compound & system & method & remark & reaction energy for filling the oxygen vacancy with ½N$_{2}$ (charge state 0 → -1, Fermi level at the CBM, negative if favorable) [eV] & reaction energy for filling the oxygen vacancy with ½N$_{2}$ (charge state +2 → -1, Fermi level at the CBM, negative if favorable) [eV] \\
\hline
O-site N dopant in amorphous InGaZnO (In/Ga/Zn = 2/3/1) & O position, pre-defect bond distances (Å): 1.86 (Ga), 2.05 (Zn), 2.10 (In), 2.30 (In) & HSE06 (relaxed in HSE06) & a learned potential made the glass; not checked against measurements, and a related check on crystals missed; one site in one model & 0.41 & 1.03 \\